{"formula": "wolframite-type ScTaO4", "sg": "P2/c", "case": "(010) surface, 17.0 Å film", "xc": "B3LYP", "calculated smallest direct gap [eV]": 5.990}
{"formula": "WVS4", "sg": "#59", "case": "two-dimensional (2D) nanosheet, 1-layer slab", "xc": "optB88-vdW", "formation energy [eV per atom]": -1.01}
{"formula": "Al3AsSb2(010) surface", "sg": "#44", "case": "12.7 Å thick film", "xc": "PBEsol", "electron affinity [eV]": 4.29}
{"formula": "Hf2V2CN3(010) surface", "sg": "#12", "case": "4.6 Å thick film", "xc": "LDA", "work function [eV]": 3.72}
{"formula": "Pb2SeTe", "sg": "P1", "case": "neutral Te-on-Pb antisite (site 5 of 6), 24-atom cell, from the pure elements", "xc": "WC", "remark": "doubtful: it includes the strain energy of another functional's geometry", "formation energy [eV]": 1.74}
{"formula": "GaAlNP(11-20) surface", "sg": "#160", "case": "7.1 Å thick film", "xc": "PET-MAD-S 1.6 (machine-learned potential)", "surface energy [J/m²]": 0.60}
{"formula": "HfZrSi2O8", "sg": "#119", "case": "neutral oxygen vacancy (VO) (site 2 of 2), 36-atom cell, μ_i = μ_i(pure element)", "xc": "MACE-MPA-0+D3(BJ) (machine-learned potential)", "formation energy [eV]": 5.84}
{"formula": "BiSeI(010) surface", "sg": "#62", "case": "4.2 Å thick film", "xc": "RPBE", "remark": "doubtful: it includes the strain energy of another functional's geometry", "surface energy [J/m²]": -0.02}
{"formula": "SnAu2Ag4In5", "sg": "#8", "xc": "PBEsol", "formation energy [eV per atom]": -0.04}
{"formula": "CoRu", "sg": "Cmcm", "case": "(001) surface, 11.7 Å film", "xc": "optB86b-vdW", "work function [eV]": 5.24}
{"formula": "WTeS", "sg": "#12", "case": "two-dimensional (2D) nanosheet, 1-layer slab", "xc": "HSE06@PBE", "calculated smallest direct gap [eV]": 1.913}
{"formula": "Cs2PtCl3F3", "sg": "#42", "case": "neutral platinum vacancy (VPt), 36 atoms per supercell", "xc": "PBE0", "remark": "doubtful: the cell's symmetry or starting geometry may have kept it from a lower structure", "calculated widest gap near the Fermi level [eV]": 3.469, "calculated gap between filled and empty levels [eV]": 3.469}
{"formula": "GeSiCSn", "sg": "#156", "case": "neutral germanium on the tin site (GeSn), 36 atoms per supercell", "xc": "PBEsol", "density of states within about 0.4 eV of the Fermi level [states/eV per atom]": 0.105}
{"formula": "zinc-blende AlP", "sg": "F-43m", "case": "(110) surface, 5.8 Å film", "xc": "PW91", "ionization energy [eV]": 5.45}
{"formula": "KSbS2", "sg": "#15", "xc": "PBEsol", "volume [Å³ per atom]": 29.0}
{"formula": "Mg3La3TlGa2", "sg": "#174", "xc": "PBE", "remark": "doubtful: differences from other cells or methods may come from unequal k-meshes, smearings or other settings", "bulk modulus [GPa]": 49}
{"formula": "PbSiC2", "sg": "P3m1", "case": "(11-20) surface, 3.4 Å film", "xc": "PET-OMat-S (machine-learned potential)", "surface energy [J/m²]": 0.79}
{"formula": "CoNiCu4", "sg": "#166", "case": "substitutional palladium impurity at the nickel site (PdNi), on 1 of 4 sublattice sites", "xc": "PBEsol", "substitution energy [eV]": -0.28}
{"formula": "CoPt2Ni", "sg": "#65", "case": "substitutional iron impurity at the cobalt site (FeCo), x_Fe = 25%", "xc": "PBEsol", "density of states within about 0.4 eV of the Fermi level [states/eV per atom]": 1.220, "spin polarisation near the Fermi level [%]": -43.16, "net spin moment of the cell [μB]": 14.56, "largest spin moment on one atom [μB]": 3.010}
{"formula": "Hf3C2N", "sg": "#139", "xc": "PBE", "remark": "doubtful: it includes the strain energy of another functional's geometry", "formation energy [eV per atom]": -1.31}
{"formula": "TaWSe4", "sg": "#59", "xc": "PBE+D3(BJ)", "lattice constant a [Å]": 3.351, "lattice constant b [Å]": 12.64, "lattice constant c [Å]": 5.806, "density [g/cm³]": 9.189, "mean distance to the nearest neighbour [Å]": 2.550, "mean spacing of the layers [Å]": 6.323, "experimental value": "W0.50Ta0.50Se2 (alloy, CdCl2 type, R-3m): density 8.999 g/cm³ (powder, X-ray density)"}
{"formula": "InGaSe2", "sg": "Cm", "case": "sheet, 2 layers", "xc": "PBE+D3(BJ)", "cleavage energy [J/m²]": 0.30}
{"formula": "InScZnO4", "sg": "R3m", "case": "(11-20) surface, 6.8 Å film", "xc": "PBEsol", "surface energy [J/m²]": 1.10}
{"formula": "Mo4S5Se3", "sg": "#6", "xc": "PBE+D3(BJ)", "formation energy [eV per atom]": -0.88}
{"formula": "Ta3NbSi4C8", "sg": "I-4m2", "case": "neutral Ta vacancy (site 2 of 2), 32-atom cell", "xc": "PBEsol", "mean outward shift of the defect site's first shell of neighbours [Å]": 0.095, "largest shift of a host atom [Å]": 0.100}
{"formula": "AgInSn", "sg": "P3m1", "xc": "PET-OMAD-S (machine-learned potential)", "elastic constant C44 [GPa]": 22.43, "Poisson's ratio (Hill average)": 0.408, "longitudinal speed of sound in a polycrystal [km/s]": 2.972, "transverse speed of sound in a polycrystal [km/s]": 1.171, "elastic Debye temperature [K]": 139.7}
{"formula": "NaCuSe(100) surface", "sg": "#129", "case": "10.1 Å thick film", "xc": "r2SCAN", "ionization energy [eV]": 3.59}
{"formula": "CsNa3", "sg": "P4/mmm", "xc": "PBE+D3(BJ)", "density of states within about 0.4 eV of the Fermi level [states/eV per atom]": 0.684}
{"formula": "MoSeTe", "sg": "#187", "case": "substitutional bismuth impurity at the selenium site (BiSe), on 1 of 8 sublattice sites", "xc": "rev-vdW-DF2", "lattice constant a [Å]": 3.450, "lattice constant c [Å]": 13.37, "mean distance from the doped site to its 3 nearest neighbours [Å]": 2.836, "change in volume per atom [%]": 0.741}
{"formula": "TaPbSe2", "sg": "#187", "xc": "PET-OMAD-S (machine-learned potential)", "formation energy [eV per atom]": -0.69}
{"formula": "TaTiSi2", "sg": "#166", "case": "neutral tantalum vacancy (VTa), 28-atom cell, μ_i = μ_i(pure element)", "xc": "PBE", "remark": "doubtful: it includes the strain energy of another functional's geometry", "formation energy [eV]": 1.53}
{"formula": "C(111) surface", "sg": "#227", "case": "H-terminated 6.2 Å slab", "xc": "PBEsol", "ionization energy [eV]": 3.72}